{"formula": "Cu3Sc2AlSiSe8", "sg": "P-4, no. 81", "xc": "r2SCAN", "volume [Å3/atom]": 24}
{"formula": "Sn2PtSe6", "sg": "R-3", "xc": "r2SCAN+rVV10", "harmonic mean of the directional hole effective masses [m_0]": 0.380}
{"formula": "V2Te", "sg": "P4/nmm, no. 129", "case": "I(Te), 1 in 8", "xc": "PET-OMat-S (machine-learned potential)", "remark": "doubtful: it includes the strain energy of another functional's geometry", "substitution energy E_sub [eV]": 0.8}
{"formula": "MnAl10Au2", "sg": "P1", "case": "close pair", "xc": "PBEsol+DMFT", "remark": "doubtful: the result may owe much to the strain of another method's geometry", "long-time d-shell moment in the paramagnet (maximum over sites) [μ_B]": 1.347, "largest unscreened (instantaneous) d-shell local moment [μ_B]": 2.328}
{"formula": "ZnSnO3", "sg": "Pnc2, no. 30", "xc": "PBEsol", "ΔEf [eV atom⁻¹]": -1.5}
{"formula": "HfNb3CN2", "sg": "Imm2", "case": "(010) surface, 11.1 Å film", "xc": "N12", "remark": "doubtful: it includes the strain energy of another functional's geometry", "specific surface energy [J/m²]": 1.8}
{"formula": "AgCu9", "sg": "C2/m, no. 12", "case": "(1 0 0) face, 16.2 Å film", "xc": "HSE06", "DOS near EF (about ±0.2 eV) [states/eV per atom]": 0.197}
{"formula": "ZrS2", "sg": "P21/m, no. 11", "case": "(1 0 0) face, 14.4 Å film", "lab value": "bulk ZrS2 (C6, P-3m1): band gap = 1.68 eV (indirect)", "xc": "optB88-vdW", "computed band gap [eV]": 1.1}
{"formula": "NaAgF4", "sg": "Fmmm, no. 69", "case": "Ca(Na), 1 in 4", "xc": "MVS", "computed largest spacing between adjacent energy levels near the Fermi level [eV]": 4.778, "computed occupied-unoccupied gap [eV]": 0.000}
{"formula": "alpha-CaAlF5", "xc": "r2SCAN", "ΔEf [eV atom⁻¹]": -4.0}
{"formula": "TiMoSeTe3", "sg": "C2/m, no. 12", "xc": "r2SCAN", "computed band gap [eV]": 0.0}
{"formula": "MnFe3PtPd", "case": "(110) film, about 8 Å thick (on the ordered crystal's own axes), with Ni for the outermost Mn", "xc": "HSE06", "DOS near EF (about ±0.2 eV) [states/eV per atom]": 0.240, "spin polarization near the Fermi level [%]": -21.05, "largest single-site spin moment (m_max) [μ_B]": 3.856}
{"formula": "BaGa3Al", "case": "(100) film, about 11 Å thick", "xc": "PBEsol", "work function [eV]": 3.6}
{"formula": "Sc3NiAu2", "sg": "P4/mmm, no. 123", "case": "Cd(Au), 1 in 8", "xc": "vdW-DF-cx", "DOS near EF (about ±0.4 eV) [states/eV per atom]": 0.802}
{"formula": "InAl5As5Sb", "sg": "Pm, no. 6", "case": "Sb(i)[0], 24-atom cell, from the pure elements", "xc": "PBEsol", "defect formation enthalpy ΔHf [eV]": 3.0}
{"formula": "ordered In0.25Al0.75P", "sg": "Cm, no. 8", "case": "(0 1 0) face, 7.9 Å film", "xc": "mBEEF", "remark": "doubtful: it includes the strain energy of another functional's geometry", "specific surface energy [J/m²]": 0.8}
{"formula": "Hf2Nb3TiC6", "sg": "C2/m", "case": "(100) surface, 14.3 Å film", "xc": "PBEsol", "work function [eV]": 3.7}
{"formula": "Ti5VC3", "sg": "Cmmm, no. 65", "case": "v(Ti)[0] (site 3 of 4), 36-atom cell, from the pure elements", "xc": "r2SCAN+D3(BJ)-ATM", "defect formation enthalpy ΔHf [eV]": 5.1}
{"formula": "Ba3NiO4", "sg": "R-3c, no. 167", "case": "W(Ni), 1 in 4", "xc": "r2SCAN", "remark": "doubtful: the moment doesn't fit the electron count, so bands are partly filled on this k-mesh", "net spin magnetic moment per cell [μ_B]": 6.806, "largest single-site spin moment (m_max) [μ_B]": 1.355}
{"formula": "K2CoF2Br2", "sg": "C2/m, no. 12", "case": "Cl(Br), 12.5% Cl", "xc": "HSE06", "computed largest spacing between adjacent energy levels near the Fermi level [eV]": 4.660, "computed occupied-unoccupied gap [eV]": 4.660, "net spin magnetic moment per cell [μ_B]": 12, "largest single-site spin moment (m_max) [μ_B]": 2.720}
{"formula": "Ca3STe2", "sg": "P63/mmc, no. 194", "xc": "r2SCAN+SOC", "harmonic mean of the directional hole effective masses [m_0]": 0.366}
{"formula": "Ca2Ru3O8", "sg": "P1, no. 1", "case": "Ir(Ru) (site 2 of 3), 1 in 6", "xc": "r2SCAN", "lattice parameter a [Å]": 4.979, "b [Å]": 6.238, "cell length c [Å]": 6.318, "average bond length at the dopant site (6 nearest neighbors) [Å]": 2.006, "change in average atomic volume [%]": 0.366}
{"formula": "HfZrTiVTe8", "sg": "Cm, no. 8", "xc": "r2SCAN+D3(BJ)", "volume [Å3/atom]": 28}
{"formula": "langasite-type Ca3Ga3Si2TaO14", "case": "Cl(O) (next to 1 Ga and 1 Si), 1 in 28", "xc": "r2SCAN", "substitution energy E_sub [eV]": 5.2}